DFT results

r²SCAN+rVV10 gives Cd3MgTe4 (I-42m) a Cd 4d electron count per atom (filled states) of 10, a barycentre of the filled part of the Cd 4d band referenced to the valence band edge Ev of -8.13 eV, a Te 5s electron count per atom (filled states) of 1.9, a barycentre of the filled part of the Te 5s band referenced to the valence band edge Ev of -10.58 eV, a Te 5p electron count per atom (filled states) of 5.1 and a barycentre of the filled part of the Te 5p band referenced to the valence band edge Ev of -1.82 eV.

DFT (r2SCAN) gives TbRuB2 (Pnma) a reflectivity at 450 nm of 42 %, a reflectivity at 550 nm of 51 %, a reflectivity at 633 nm of 52 % and a reflectivity at 650 nm of 52 %.